Within r²SCAN, tetragonal ZrGe4SiN8 (I-4) (remark: doubtful) is found to have a harmonic average of the effective mass of holes over crystal directions of 2.740 m_0.

Within LDA, trigonal ordered Ga0.875Al0.125Te0.25Se0.75 (P3m1) is found to have a harmonic average of the effective mass of holes over crystal directions of 0.279 m_0.

orthorhombic TiSSe (I2_12_12_1) was studied in GFN1-xTB (tight binding) (remark: doubtful: it relaxed to a cell whose proportions differ from the given one's by over 8%), where its harmonic average of the effective mass of holes over crystal directions equals 3.203 m_0.

BaSrCl4 (P4/mmm) (+2.4% biaxial strain in the (110) plane) was studied in LDA, where its harmonic average of the effective mass of holes over crystal directions equals 1.095 m_0, its E_strain equals 8.033 meV atom⁻¹ and its half-trace of the in-plane stress tensor (compression negative) equals 1.887 GPa.